Ba₃Al₂GeSi (Imm2) by PBEsol -> atomic volume 31 A^3/atom